Computed values

LDA gives TeS2 [P63/mmc] a calculated smallest valence-to-conduction band gap at the same k-point of 1.019 eV. HSE06 predicts that CdGeTeO6 [P312, no. 149] has a calculated smallest valence-to-conduction band gap at the same k-point of 4.228 eV. DD-RSH-CAM gives C10H8I2F2N2Pt [P-1, no. 2] (at 0.5 GPa) a calculated smallest valence-to-conduction band gap at the same k-point of 4.532 eV. DD-r²SCANH gives Ca3AsClBr2 [P4/mmm, no. 123] a calculated smallest valence-to-conduction band gap at the same k-point of 3.215 eV. GLLB-SC predicts that Cd5Hg3S8 [P3m1, no. 156] has a calculated smallest valence-to-conduction band gap at the same k-point of 1.104 eV. HSE06 gives Ba3ZrTi2O9 [Cmmm, no. 65] (at 6 GPa) a calculated smallest valence-to-conduction band gap at the same k-point of 3.695 eV. HSE06 predicts that Li2Ba2SbBi [P-6m2, no. 187] has a calculated smallest valence-to-conduction band gap at the same k-point of 1.323 eV and a directional harmonic mean hole mass ⟨1/mh*⟩⁻¹ of 0.215 m₀. HSE06 gives InB5AsSb5 [P3m1, no. 156] (remark: doubtful) a calculated smallest valence-to-conduction band gap at the same k-point of 0.912 eV. r2SCAN predicts that Pb7SnS8 [Fm-3m, no. 225] has a calculated smallest valence-to-conduction band gap at the same k-point of 0.214 eV. HSE06 predicts that BaSrAg2Au2Sn2Se8 [P2, no. 3] (+1% (001) biaxial strain) has a calculated smallest valence-to-conduction band gap at the same k-point of 1.142 eV, an E(ε) − E(0) of 1.012 meV/atom and an average in-plane stress (tensile positive) of 0.385 GPa. HSE03 gives InSiTe3 [P-31m, no. 162] ([11-20]–[1-100] shear strain: +3%) a calculated smallest valence-to-conduction band gap at the same k-point of 1.062 eV and a median of the energy distribution of optical transitions of 3.820 eV. GW (G0W0@HSE06) gives Bi2Sb4O8BrCl [I4/mmm, no. 139] a calculated smallest valence-to-conduction band gap at the same k-point of 2.725 eV.